First-principles data

## clean Si0.25Ge0.75(001)-2×1, band of the antisymmetric deformation of SiH3 bonded to Si (2 modes per cell) at the reacting site after the step SiH4(g) → SiH3* + H* (at the two atoms of one dimer (bare Si and bare Si)), 2.5 nm² cell
r²SCAN+rVV10 results
remark: not checked against measurements; the product may have lower forms
IR intensity per cell with the field normal to the surface: 3.7 km/mol

## HCOOH(ads) → COOH(ads) + H(ads) on Mo(321) at a CO precoverage of 9.0 nm⁻², cell cross-section 1.11 nm^2
harmonic transition-state theory on r²SCAN+rVV10//rev-vdW-DF2 results
remark: the same calculation in rev-vdW-DF2 missed its lab check on clean surfaces' barriers; the surface itself rearranges; the layer has a lower arrangement that the search missed; the layer rearranges into a higher form than its reference, and a lower one may exist; the search may have missed a lower arrangement of the layer
log10(kf/s⁻¹) at 200 °C: 7.2
log10(kf/s⁻¹) at 300 °C: 8.1
log10(kf/s⁻¹) at 400 °C: 8.8

## amorphous In-Zn oxide (In:Zn = 1:1), metal with a share of the trapped electrons at an O vacancy holding one H (charge -1; with two electrons trapped on metals)
LAK ΔSCF on r²SCAN geometries results
remark: not checked against measurements; a learned potential made the glass; most sites may ionize in a larger cell; some sites aren't minima in HSE06; most sites are probably less stable than at charge +1
1-standard-deviation spread of the In 3d XPS chemical shift over the 20 sites at which that atom is indium: 0.28 eV

## reconstructed amorphous SiO2 with OH, plus 4.1 HF per nm², recoil ejection of H2O from the surface, outward-normal kick to the whole H2O, not covalently bound to the surface, H topmost, 1.45 nm² surface cell at 0 K
r²SCAN molecular dynamics results
remark: not checked against measurements; a learned potential made the glass
kinetic energy left in the outward centre-of-mass motion of H2O once free of the surface, estimated for a recoil of 1.076 eV: 0.07 eV
kinetic energy left in the outward centre-of-mass motion of H2O once free of the surface, estimated for a recoil of 1.423 eV: 0.53 eV

## W at the coincidence interface between Ir(111) and bcc Ta(110), most open Ir site, substitutional, solute density 1 per 0.77 nm², matching ratio 6:5 surface cells, θ = 19.5°, Ta strain of 0.8% and -1.3%
r²SCAN results
remark: not checked against measurements; an idealized interface, with no sites tried inside the Ta
energy of the segregated solute minus that of the solute on a substitutional site in bulk Ir: 1.06 eV

## Cl_i defect in amorphous In-Zn oxide, cation ratio In:Zn = 2:1, EF at the CBM, referenced to ½Cl2
DD-PBE0 results
remark: a learned potential made the glass; not checked against measurements
std. dev. of formation energy over sites, q = -1: 0.26 eV

## monoclinic HfO2, N_O-Ta_Hf pair, charge -1, spin 1/2, on the O site with 4 Hf at a mean 2.20 Å, about C1 symmetry, nucleus: Ta with 6 O at 2.05 to 2.24 Å and 1 N at 2.12 Å, part of the defect and with the most spin
HSE results
spin density integrated over the atom's Voronoi cell: 0.655 electrons
s-projected spin magnetization within the atom's PAW sphere: 0.075 electrons
atomic p spin population ρp (PAW sphere): 0.001 electrons
atomic d spin population ρd (PAW sphere): 0.645 electrons
f-orbital spin population in the atom's PAW sphere: 0.001 electrons

## polar orthorhombic HfO2 (space group Pca2_1) with 6.25% of the cations replaced by Sc and 6.25% by P, zero stress, one Hf28Sc2P2O64 SQS supercell, best unconstrained minimum-energy path found for switching 32 f.u.
DFT-LDA results
remark: not checked against measurements; the path passes a structure below both polar states; its saddle is one of uniform reversal
barrier height for polarization switching: 20.3 meV per formula unit

## GaN, As_N-Mn_Ga pair, charge -1, spin 5/2, about C3v symmetry, nucleus: Ga with 4 N at 1.96 to 1.98 Å, 5.66 Å from the atom with the most spin
DD-PBE0 on HSE06 geometries results
remark: the isotropic part lacks core polarization
gallium-69 contact hyperfine constant: -2.02 MHz
dipolar hyperfine coupling T(⁶⁹Ga) (A∥ = A_iso + 2T): 0.21 MHz

## otherwise chlorine-covered germanium (001)-(2×1) surface, reaction F* + H* → HF(g) (recombinative desorption) at the two atoms of one dimer (Ge-F and Sn-H), periodic surface cell, 2.56 nm²
r²SCAN+rVV10 results
R(F-H) in the transition-state geometry, new bond: 1.32 Å
R(Sn-H) in the transition-state geometry, bond broken: 1.95 Å
R(Ge-F) in the transition-state geometry, bond broken: 1.93 Å
lower bound on ν‡ (imaginary mode, absolute value): 1128 1/cm

## ZnO, Ag_Zn-F_O pair, charge +1, spin 1/2, about Cs symmetry, nucleus: O with 4 Zn at 1.94 to 2.04 Å, 3.04 Å from the atom with the most spin
DD-PBE0 on HSE06 geometries results
¹⁷O A_iso: -9.56 MHz
uniaxial hyperfine constant b of the oxygen-17 nucleus (A∥ = a + 2b): -2.30 MHz
CQ(¹⁷O): -0.38 MHz
spin density integrated over the atom's Voronoi cell: 0.015 electrons

## F-43m GaSb containing 2.7×10²⁰ cm⁻³ of Si_Sb defects (1.56% of Sb sites), ordered neutral dopants, r2SCAN+rVV10 lattice parameters of the pristine host, spin-orbit coupling neglected
TASK on r²SCAN geometries results
remark: not checked against measurements
Ω_cell × rms hole–dopant matrix element Mkk′ for k and k′ 0.45 Å⁻¹ apart at 0.22 eV from the band edge: 26 eV Å³

## RhH(PF3)4* on PF3-precovered Rh(111), 1.9 PF3 nm⁻², cell cross-section 1.57 nm^2
r²SCAN+rVV10//rev-vdW-DF2 results
remark: the same calculation in rev-vdW-DF2 missed its lab check on clean surfaces; the slab's lower magnetic state isn't used
adsorbate binding energy (negative = attractive): -3.02 eV

## the gas-phase dissociative ionization e⁻ + CoCp(py) → Co(py)⁺ + Cp + 2 e⁻, py: pyridine
B2GP-PLYP-D3(BJ)//ωB97X-D3(BJ) results
remark: not checked against measurements
0 K thermochemical limit for the reaction: 9.16 eV

## a-InGaZnO (In:Ga:Zn = 1:2:1), O atom (bonded to 1 In and 2 Ga; 2.96 Å from the defect) at an O vacancy holding one H (charge -1; as H on metal; the missing O was bonded to 1 In and 2 Ga; nearest metals Ga at 1.9 Å, Ga at 1.9 Å, Zn at 3.0 Å, Ga at 3.1 Å and Ga at 3.2 Å)
HSE06 on r²SCAN geometries results
remark: such values missed their lab check; a learned potential made the glass; it may ionize in a larger cell; metals trap two of the electrons, and in HSE06 such forms are almost never as stable as charge +1; includes a lasting rearrangement of the glass
NQCC C_Q for ¹⁷O: 6.30 MHz

## bare Al(111) surface, C atom (in C3NiO3; bonded to O and Ni; one of 3 alike) of the adsorbed product of the step Ni(CO)4 → Ni(CO)3* + CO*, at a coverage of 0.91/nm²
PBEsol ΔSCF on r²SCAN+rVV10 geometries results
remark: its lab check passed, but had no case like this; the product may have lower forms
binding energy of the C 1s photoemission line (zero at the Fermi level, calibrated using one measured line): 286.50 eV